{"formula": "Sn₂Te₅", "sg": "C2/m, #12", "case": "(100) surface, 5.8 Å thick layer", "xc": "HSE06", "surface energy [J/m²]": 0.1}
{"formula": "Cu₄CoSn₂S₇", "sg": "C2, #5", "xc": "PBEsol", "remark": "not the ground state", "net moment [μB per atom]": 0.2}
{"formula": "SrCa₄Mg", "sg": "P4/mmm, #123", "case": "(101) surface, 11.6 Å thick layer", "xc": "HSE12s", "calculated band gap [eV]": 0.0}
{"formula": "Hf3GaN", "sg": "Cmcm", "case": "(110) surface, 12.7 Å film", "xc": "PBEsol", "work function [eV]": 3.5}
{"formula": "VSn2TaTe5Se3", "sg": "Pm", "xc": "PBEsol+DMFT", "largest lasting moment of a d shell in the paramagnet [μB]": 0.863, "largest instantaneous moment of a d shell [μB]": 2.025, "mass enhancement of the quasiparticles": 1.366}
{"formula": "Ca₄Ga₂Al", "sg": "R3̄m, #166", "xc": "PBEsol", "density of states within about 0.4 eV of the Fermi level [states/eV per atom]": 0.621}
{"formula": "Sr8AuAs5", "sg": "I-4", "case": "neutral Sr vacancy (site 1 of 2), 28-atom cell", "xc": "r2SCAN", "net spin moment of the cell [μB]": 2, "largest spin moment on one atom [μB]": 0.443}
{"formula": "Ir5InGa4", "sg": "P4/mmm", "case": "(110) surface, 6.3 Å film", "xc": "vdW-DF2", "remark": "doubtful: it includes the strain energy of another functional's geometry", "surface energy [J/m²]": 0.7}
{"formula": "Pt₂Si", "sg": "P31m, #157", "case": "Cr_Si defect (site 1 of 2), 1 out of 9", "xc": "r2SCAN", "density of states within about 0.4 eV of the Fermi level [states/eV per atom]": 0.313, "spin polarisation near the Fermi level [%]": 28.70, "net spin moment of the cell [μB]": 3.142, "largest spin moment on one atom [μB]": 2.994}
{"formula": "Ta4Nb5", "sg": "I4/mmm", "xc": "PBEsol", "lowest optical phonon at the zone centre (negative if imaginary) [cm⁻¹]": 94.06}
{"formula": "SiS", "sg": "Cmc2₁, #36", "case": "atomically thin sheet, 2L", "xc": "LDA", "ionization potential [eV]": 5.0}
{"formula": "ScZrSnC", "sg": "P6₃mc, #186", "case": "(112̄0) surface, 8.3 Å thick layer", "xc": "r2SCAN", "mean distance to the nearest neighbour [Å]": 2.405, "distance between the film's outermost nuclei [Å]": 6.653, "shortest distance between two atoms [Å]": 2.119}
{"formula": "lithium niobate-type ZnGeO₃", "case": "Ga_Ge defect, 1 out of 8", "xc": "PBEsol", "calculated widest gap near the Fermi level [eV]": 1.810, "calculated gap between filled and empty levels [eV]": 0.000}
{"formula": "RbSrCl2Br", "sg": "P4/mbm", "case": "(100) surface, 7.6 Å film", "xc": "MVS", "ionization potential [eV]": 7.2}
{"formula": "NbCoGe", "sg": "Pnma", "case": "(010) surface, 3.7 Å film", "xc": "HSE06", "density of states within about 0.2 eV of the Fermi level [states/eV per atom]": 0.623}
{"formula": "TaSn₃SSe₇", "sg": "Pm, #6", "xc": "optB88-vdW", "energy of formation [eV per atom]": -0.5}
{"formula": "Fe₂PtPdNi₂", "sg": "P4/mmm, #123", "case": "(110) surface, 11.1 Å thick layer", "xc": "HSE06", "work function [eV]": 4.5}
{"formula": "WCrB", "sg": "Immm", "case": "neutral W vacancy, 30-atom cell, from the pure elements", "xc": "HSE06", "remark": "doubtful: it includes the strain energy of another functional's geometry", "defect formation energy [eV]": 4.3}
{"formula": "Sc₂Pd₂Sn", "sg": "P4/mbm, #127", "xc": "PBEsol", "lowest optical phonon at the zone centre (negative if imaginary) [cm⁻¹]": 74.41}
{"formula": "Y₂HfGa₂", "sg": "P4/mbm, #127", "case": "(100) surface, 18.2 Å thick layer", "xc": "r2SCAN", "mean distance to the nearest neighbour [Å]": 2.802, "distance between the film's outermost nuclei [Å]": 16.96, "shortest distance between two atoms [Å]": 2.601}
{"formula": "Ag₂SO₃", "sg": "P2₁/c, #14", "case": "(001) surface, 9.4 Å thick layer", "xc": "WC", "electron affinity [eV]": 3.3}
{"formula": "CaTlBr₃", "sg": "P2₁/m, #11", "case": "atomically thin sheet, 1L", "xc": "r2SCAN", "hole mass (harmonic mean over directions) [m_e]": 8.677}
{"formula": "WMoSSe₂Te", "sg": "P3m1, #156", "case": "Se_Te⁰ defect (site 1 of 2), 48-atom supercell, elemental reference states", "xc": "r2SCAN+rVV10", "defect formation energy [eV]": -1.0}
{"formula": "PdBiSe", "sg": "P2₁3, #198", "xc": "PBEsol", "volume [Å³ per atom]": 22}
{"formula": "TaNb₂W₂Mo", "sg": "Cmmm, #65", "case": "(010) surface, 11.4 Å thick layer", "xc": "PET-OMat-S (machine-learned potential)", "surface energy [J/m²]": 2.6}
{"formula": "Y6Al2C", "sg": "Fm-3m", "case": "(111) surface, 16.6 Å film", "xc": "r2SCAN", "calculated band gap [eV]": 0.0}
{"formula": "Nb6PtAg", "sg": "Pm-3", "xc": "PBEsol", "density of states within about 0.4 eV of the Fermi level [states/eV per atom]": 1.053}
{"formula": "rock-salt YN", "sg": "Fm-3m", "xc": "HSE06", "calculated widest gap near the Fermi level [eV]": 1.079, "calculated gap between filled and empty levels [eV]": 1.079, "experimental value": "band gap = 1.5 eV"}
{"formula": "β-AgAlO₂", "case": "(100) surface, 8.0 Å thick layer", "xc": "HSE06", "surface energy [J/m²]": 1.1}
{"formula": "Sr8Sb5S", "sg": "I-4", "case": "neutral Sb vacancy (site 1 of 2), 28-atom cell, from the pure elements", "xc": "r2SCAN", "defect formation energy [eV]": 1.6}
{"formula": "Cs₂NaErF₆", "sg": "I4/mmm, #139", "case": "Rb_Cs defect, 1 out of 6", "xc": "r2SCAN", "remark": "not the ground state; doubtful: the cell isn't fully relaxed", "net spin moment of the cell [μB]": 9, "largest spin moment on one atom [μB]": 2.963}
{"formula": "Au₃Ag₂In₄", "sg": "P3m1, #156", "case": "(112̄0) surface, 6.7 Å thick layer", "xc": "PBEsol", "remark": "doubtful", "density of states within about 0.2 eV of the Fermi level [states/eV per atom]": 0.468}